Simulation summary

Sc5InGaN7 (R3m)
functional: DFT (r2SCAN)
calculated widest gap in the density of states around EF: 0.740 eV
calculated energy gap between occupied and unoccupied states: 0.740 eV

rhombohedral CeCsS2 (R-3m), Cl dopant on a S site (Cl_S), 1 in 14
functional: DFT (PBEsol)
remark: doubtful: the moment doesn't fit the electron count, so bands are partly filled on this k-mesh
calculated widest gap in the density of states around EF: 2.246 eV
calculated energy gap between occupied and unoccupied states: 0.000 eV

rhombohedral FIrS (R3m), I dopant on a S site (I_S), 1 in 16
functional: DFT (PBEsol)
calculated widest gap in the density of states around EF: 0.746 eV
calculated energy gap between occupied and unoccupied states: 0.000 eV

AgCu2PS4 (Pmn21), C substituting for P, 12.5% C
functional: hybrid DFT (HSE06)
remark: doubtful: differences from other cells or methods may come from unequal k-meshes, smearings or other settings
calculated widest gap in the density of states around EF: 2.429 eV